formula; space group; system; method; remark; result
B2 LuAu; -; under biaxial strain of -3% in the (111) plane, other dimensions fixed; SCAN; -; "density of states within about 0.2 eV of the Fermi level 0.411 states/eV per atom; mean Fermi velocity 8.462 10⁵ m/s; energy relative to the unstrained cell 37.59 meV/atom; mean in-plane stress, positive in tension -9.644 GPa"
orthorhombic NiGe; Pnma; -; DFT-PBE; -; longest distance from Ni to its first shell of neighbours 2.826 Å
Cd2 Mg1 O4 Zn1; Pm, No. 6; -; PBE0; -; calculated smallest direct gap 2.739 eV
Ge3 Pd2 Pt4; Amm2, No. 38; at the lattice parameters of Pt4Ni2Ge3; DFT-PBE; -; density of states within about 0.2 eV of the Fermi level 0.252 states/eV per atom
Co3 Ge2 Si1 Ta3; P-6, No. 174; -; revTPSS; -; density of states within about 0.2 eV of the Fermi level 0.723 states/eV per atom
Au1 Cl3 Li2; P-3m1, No. 164; -; DFT-PBEsol; -; volume 18.0 Å³/atom
Ba2 O6 P1 Ta1; P4/mmm, No. 123; -; SevenNet-0 (machine-learned potential); doubtful: it relaxed to a cell whose proportions differ from the given one's by over 8%; bulk modulus 96 GPa
Ge3 H1 Sr5; I4/mcm, No. 140; -; PET-OMAD-S (machine-learned potential); without LO-TO splitting; highest zone-center phonon 793 cm-1